DFT results

Compound & System & Theory & Remark & Energy of the transition state relative to the gas-phase reactant [eV] \\
\hline
reaction Ru(dmpd)2* → Ru(dmpd)* + dmpd* on Ru(0001) precovered with 0.6 dmpd per nm² & 1.59 nm² cell, dmpd: 2,4-dimethylpentadienyl & r2SCAN+rVV10//rev-vdW-DF2 & the same calculation in rev-vdW-DF2 missed its lab check on clean surfaces' barriers; the path may rise further; any barrier to entering the layer is left out; only an estimate, as no saddle converged & -0.52 \\